[r2SCAN meta-GGA] metanatrolite (Al2Na2Si3O10) (#5): energy offset between the first and second valence bands = 0.10 eV
[r²SCAN+rVV10] triclinic Sn2AgKBr6 (#1): energy offset between the first and second valence bands = 0.30 eV
[r²SCAN+rVV10] FrRbNaSb (P-3m1): energy offset between the first and second valence bands = 0.00 eV
[r²SCAN+rVV10] monoclinic Y2CaTe4 (#10): energy offset between the first and second valence bands = 0.00 eV
[r²SCAN+rVV10] triclinic C14H17N3O5 (#2): energy offset between the first and second valence bands = 0.04 eV
[r2SCAN meta-GGA] monoclinic YTl2NaF6 (#12): energy offset between the first and second valence bands = 0.00 eV
[r²SCAN+rVV10] POF (Pna21): energy offset between the first and second valence bands = 0.00 eV
[r2SCAN meta-GGA] monoclinic ZrCu2Se2S (#12): energy offset between the first and second valence bands = 0.11 eV